1. C6N6O3 [P21/c], at 4 GPa: HSE06+D3(BJ) calculated band gap 4.9 eV
2. In2GaAlSb2As2 [Cm], +0.8% uniaxial strain along [001]: DFT-LDA calculated band gap 0.0 eV
3. ReMo3S6Te2 [Imm2], +0.75% biaxial strain in the (010) plane: rev-vdW-DF2 calculated band gap 0.0 eV
4. C10Cl8 [P21/c]: DSH calculated band gap 4.2 eV